Simulation summary

Crystal	Space group	System	Method	Remark	Result	experiment
A15 Nb3Au	-	-	PBE	-	formation energy -0.11 eV/atom	-
trigonal MgCaZnO3	P3m1, no. 156	neutral V(Zn) defect, cell size N_atoms = 24	PBEsol	-	mean outward shift of the defect site's first shell of neighbours 0.270 Å; largest shift of a host atom 0.273 Å	-
cubic Ca6SnPbO2	Fm-3m, no. 225	-	revPBE	doubtful: it includes the strain energy of another functional's geometry	energy of mixing from Ca3PbO and Ca3SnO in the Pm-3m structure 0.485 meV/atom	-
cubic ordered Al0.75Ga0.25P	P-43m, no. 215	-	GFN1-xTB (tight binding)	-	shear modulus (Hill average) 36.48 GPa; Young's modulus (Hill average) 91.88 GPa; highest zone-centre vibration of the computed cell 369.1 cm⁻¹; energy of mixing from GaP and AlP in the F-43m structure -35.36 meV/atom; Poisson's ratio (Hill average) 0.259; Vickers hardness (empirical estimate) 5.508 GPa	-
monoclinic Tl3AsSeS2	Cm, no. 8	-	GLLB-SC	-	hole mass (harmonic mean over directions) 0.744 m_e	-
InGaAl2N4	P-42m	Hg substituting for Al, 1 in 8	HSE06	-	computed widest gap near the Fermi level 1.552 eV; net spin moment of the cell 0.998 μB; largest spin moment on one atom 0.142 μB	-
monoclinic Ba2LaNbO6	C2/m, no. 12	Ti(La) defect, substituted fraction x = 1/4	PBEsol	doubtful: the moment doesn't fit the electron count, so bands are partly filled on this k-mesh	net spin moment of the cell 0.778 μB; largest spin moment on one atom 0.345 μB	-
polar orthorhombic HfO2(100)	Pca2_1, no. 29	t_film = 10.4 Å	HSE06@PBE	-	computed smallest direct gap 5.917 eV	bulk HfO2 (phase not stated): smallest direct gap = 5.9 eV
Li2PdO2	Immm	(010) surface, 3.8 Å film	HSE06@PBE	-	computed band gap 3.00 eV	-
trigonal Ge4Si3C	P3m1, no. 156	-	AM05	-	density of states within about 0.4 eV of the Fermi level 0.109 states/eV per atom	-
B2 NiAl	Pm-3m	(110) surface, 4.1 Å film	r²SCAN	-	density of states within about 0.2 eV of the Fermi level 0.663 states/eV per atom	-
rhombohedral Ca2P(11-20)	R-3m, no. 166	t_film = 14.6 Å	PBEsol	-	work function 2.95 eV	-
rhombohedral ScInAlGaO6	R3, no. 146	-	PBEsol	-	formation energy -2.56 eV/atom	-
hexagonal ReRuB4	P-6m2, no. 187	neutral C(i) defect, cell size N_atoms = 24	WC	-	density of states within about 0.4 eV of the Fermi level 0.237 states/eV per atom	-
rhombohedral PtCoOSe(11-20)	R3m, no. 160	t_film = 9.4 Å	PBE	-	mean distance to the nearest neighbour 2.023 Å; distance between the film's outermost nuclei 8.490 Å; shortest distance between two atoms 1.815 Å	-
monoclinic ordered W0.5Mo0.5Se0.5Te1.5	P2_1/m, no. 11	two-dimensional crystal, 1-layer	rev-vdW-DF2	doubtful	mean electron effective mass 0.49 m_e	-